Simulation summary

[PBEsol, from the optical spectrum] Hf₃SnC (space group Pm3̄m, no. 221), wavelength: 633, thickness: 10: plasma energy of the free electrons = 3.54 eV